According to r²SCAN, the (101) surface plane of RuSi4P4 in P1 (outermost layer P, subsurface P and Si, from the bulk band edges) has an E_vac − E_CBM of 3.96 eV.

According to r²SCAN+rVV10 with HSE06 band edges, an As_Se center in diindium triselenide (In2Se3) in Imm2 (crystallographic site 4d, (x, y, z) = (0, 0.35, 0.21)) has a (0/-) thermodynamic transition level above the valence band edge of 0.10 eV and a (0/-) thermodynamic transition level below the conduction band edge of 1.03 eV.

At the r²SCAN+rVV10 level, a random alloy of Zn0.633Cr0.367Te in F-43m shows a formation energy of -0.36 eV per atom.

According to r²SCAN+U, calcium nickel oxide (Ca4NiO6) in R-3c has a theoretical minimum direct band gap of 1.96 eV.

According to HSE06, the (001) surface of Mn2CrSbO6 in P21/c (ending in Mn2O2 over 2 O, from the bulk band edges) has an ionisation energy of 5.80 eV.

According to r²SCAN, the (211) surface plane of ordered Hf0.5Zr0.5O2 in I41md (outermost layer O, subsurface Hf, O, O and Zr, from the bulk band edges) has an E_vac − E_CBM of 2.55 eV.

At the r²SCAN with HSE06 band edges level, a N_O center in scheelite calcium tungsten oxide shows a (3+/2+) thermodynamic transition level above the valence band edge of 0.78 eV, a (3+/2+) thermodynamic transition level below the conduction band edge of 4.91 eV, a (2+/+) thermodynamic transition level above the valence band edge of 1.51 eV, a (2+/+) thermodynamic transition level below the conduction band edge of 4.17 eV, a (+/0) thermodynamic transition level above the valence band edge of 1.73 eV and a (+/0) thermodynamic transition level below the conduction band edge of 3.96 eV.

According to r²SCAN, a random alloy of Bi12Ge0.333Sn0.667O20 in I23 has an average Ge–O nearest-neighbor distance of 1.77 Å and an average Sn–O nearest-neighbor distance of 1.96 Å.